First-principles data

Calculations on the reaction HfCl4 → HfCl3* + Cl* at a full inhibitor layer of butyltrihydroxysilane (bound by Si(nBu)(OH)3 + OH* → SiC4H11O3* + H2O; 4.2 per nm²), less one molecule per cell, on OH-terminated amorphous HfO₂ (6.7 OH nm⁻²) (1.19 nm² cell, gas at 10 Pa) with transition-state theory on rev-vdW-DF2//r²SCAN+rVV10 (remark: not checked against measurements; from a constrained structure, not a true saddle; one patch of a glass that a learned potential made; other bonds change too; the inhibitors move aside, over an unknown barrier; the product can fall back, so it assumes a further step that takes 1 s; the reference layer relaxed to a lower form; the top may be a constrained point on the way into the layer; with estimated vibrations) yield a log10 of the net rate per site in s⁻¹, ignoring competing reactions (150 °C) of -2.5, a log10 of the net rate per site in s⁻¹, ignoring competing reactions (250 °C) of -2.3 and a log10 of the net rate per site in s⁻¹, ignoring competing reactions (350 °C) of -3.8. With transition-state theory on rev-vdW-DF2//r²SCAN+rVV10, we obtain for the reaction [C4H7O2]* + HfCp(NMe2)3 → NMe2* + [C4H7O2]Hf(C5H5)(NMe2)2* (HfCp(NMe2)3 = (cyclopentadienyl)tris(dimethylamido)hafnium) at a full inhibitor layer of butanoic acid (bound by nPrCOOH → C4H7O2* + ½ H2; 6.1 per nm²), less one molecule per cell, on bare Cu(111) slab (1.48 nm² cell, gas at 10 Pa) (remark: not checked against measurements; a structure isn't fully relaxed; a surface atom is drawn up, over an unknown barrier; from a constrained structure, not a true saddle; the final products' energy is unknown; with estimated vibrations) a log10 of the net rate per site in s⁻¹, ignoring competing reactions (150 °C) of -43.7, a log10 of the net rate per site in s⁻¹, ignoring competing reactions (250 °C) of -35.8 and a log10 of the net rate per site in s⁻¹, ignoring competing reactions (350 °C) of -30.5. With transition-state theory on optB88-vdW//r²SCAN+rVV10, we obtain for the reaction [C2H3O2]* + Ru(C6H6)(chd) → [C2H3O2]Ru(C6H6)* + chd (Ru(C6H6)(chd) = (benzene)(1,3-cyclohexadiene)ruthenium) at a full inhibitor layer of acetic acid (bound by AcOH → C2H3O2* + ½ H2; 7.6 per nm²) on bare Ru(0001) (1.57 nm² cell, gas at 10 Pa) (remark: not checked against measurements; from a constrained structure, not a true saddle; the true top may be higher; with estimated vibrations) a log10 of the net rate per site in s⁻¹, ignoring competing reactions (150 °C) of -28.7, a log10 of the net rate per site in s⁻¹, ignoring competing reactions (250 °C) of -23.2 and a log10 of the net rate per site in s⁻¹, ignoring competing reactions (350 °C) of -19.6. Calculations on the reaction [C3H7O]* + Ru(tmm)(CO)3 → [C3H7O]Ru(tmm)(CO)2* + CO (Ru(tmm)(CO)3 = tricarbonyl(trimethylenemethane)ruthenium) at a full inhibitor layer of isopropanol (bound by iPrOH → C3H7O* + ½ H2; 5.0 per nm²) on bare TiN(100) (1.78 nm² cell, gas at 10 Pa) with transition-state theory on r²SCAN+rVV10 (remark: not checked against measurements; from a constrained structure, not a true saddle; the final products' energy is unknown; with estimated vibrations) yield a log10 of the net rate per site in s⁻¹, ignoring competing reactions (150 °C) of -69.9, a log10 of the net rate per site in s⁻¹, ignoring competing reactions (250 °C) of -57.0 and a log10 of the net rate per site in s⁻¹, ignoring competing reactions (350 °C) of -48.2. With transition-state theory on rev-vdW-DF2//r²SCAN+rVV10, we obtain for the reaction O-H* + Mo(PhEt)2 → O-Mo(PhEt)(PhEt·H)* (Mo(PhEt)2 = bis(ethylbenzene)molybdenum) on α-cristobalite SiO₂(101) slab terminated by single silanols at a coverage of 4.9 nm⁻² (1.63 nm² cell, gas at 10 Pa) (remark: this method missed its lab check on sticking probabilities; a lower path may exist; the product can fall back, so it assumes a further step that takes 1 s) a log10 of the net rate per site in s⁻¹, ignoring competing reactions (150 °C) of -10.9, a log10 of the net rate per site in s⁻¹, ignoring competing reactions (250 °C) of -11.8, a log10 of the net rate per site in s⁻¹, ignoring competing reactions (350 °C) of -12.4 and a log10 of the net rate per site in s⁻¹, ignoring competing reactions (450 °C) of -12.8. Calculations on the reaction MoO2Cl2 → MoOCl2* + O* on Si(100)-(2×1), with one NH2 and one H on each dimer, and every NH2 on the same side of the row (1.18 nm² cell, gas at 10 Pa) with transition-state theory on rev-vdW-DF2//r²SCAN+rVV10 (remark: this method missed its lab check on sticking probabilities; an approximate top, which may be no true saddle; its electronic state is in doubt; with estimated vibrations) yield a log10 of the net rate per site in s⁻¹, ignoring competing reactions (150 °C) of 1.3, a log10 of the net rate per site in s⁻¹, ignoring competing reactions (250 °C) of 0.6, a log10 of the net rate per site in s⁻¹, ignoring competing reactions (350 °C) of 0.1 and a log10 of the net rate per site in s⁻¹, ignoring competing reactions (450 °C) of -1.4. With transition-state theory on r²SCAN+rVV10, we obtain for the reaction [C4H7O]* + Mo(cht)(CO)3 → [C4H7O]Mo(cht)(CO)2* + CO (Mo(cht)(CO)3 = tricarbonyl(cycloheptatriene)molybdenum) at a full inhibitor layer of butanal (bound by butanal → C4H7O* + ½ H2; 4.0 per nm²), less one molecule per cell, on bare W(110) slab (1.48 nm² cell, gas at 10 Pa) (remark: not checked against measurements; a spectator ligand has slipped on or left its metal; an unconfirmed saddle; the separated products may be too high; with estimated vibrations) a log10 of the net rate per site in s⁻¹, ignoring competing reactions (150 °C) of -12.7, a log10 of the net rate per site in s⁻¹, ignoring competing reactions (250 °C) of -7.8 and a log10 of the net rate per site in s⁻¹, ignoring competing reactions (350 °C) of -4.4.